Simulation summary

HSE gives hexagonal GaPtCa (P$\bar{6}$m2) a computed VBM–CBM gap of 0.00 eV.
GGA-PBEsol gives orthorhombic Zn$_5$MnZrHf$_5$ (Imm2) a computed VBM–CBM gap of 0.00 eV.
HSE06+SOC gives KCoCl3 (P63/mmc) (remark: doubtful: the run may have ended in a false, metastable or unconverged electronic or spin state) a computed VBM–CBM gap of 3.09 eV.
HISS predicts that a (101) slab of tetragonal MoNb$_4$ (I4/m) (8.8 Å thick film) has a computed VBM–CBM gap of 0.00 eV.
When bulk Rh2Mo (ε, hexagonal, P63/mmc) is measured, the band gap is 0 eV (a metal, no gap). HSE predicts that a (100) slab of orthorhombic Rh$_2$Mo (Pnma) (9.4 Å thick film) has a computed VBM–CBM gap of 0.00 eV.
HSE predicts that a (100) slab of monoclinic Zr$_2$Y$_3$CaN$_6$ (C2/m) (7.1 Å thick film) has a computed VBM–CBM gap of 0.00 eV.
r²SCAN predicts that RbCr5S8 (C2/m) has a computed VBM–CBM gap of 0.79 eV.
r2SCAN+SOC gives Sr2Cu2Zn (Immm) a computed VBM–CBM gap of 0.00 eV.
HSE gives monoclinic Hg$_4$Cd$_3$STe$_6$ (Cm) a computed VBM–CBM gap of 0.56 eV.
vdW-DF-cx predicts that Sc3CuZn2CdSi2 (Amm2) has a computed VBM–CBM gap of 0.00 eV.
B3PW91 predicts that monoclinic AlYLa$_2$O$_6$ (P2$_1$/c) has a computed VBM–CBM gap of 6.49 eV.
PBEsol+DMFT predicts that tetragonal ordered Ta$_{0.5}$Nb$_{0.5}$Zn$_3$ (P4/mmm) has a computed VBM–CBM gap of 0.00 eV.